Computed values

Co5Ni7 (space group C2/m) by MEAM (force field) → lowest Γ-point phonon frequency excluding acoustic modes (imaginary reported as negative) 153.4 cm^-1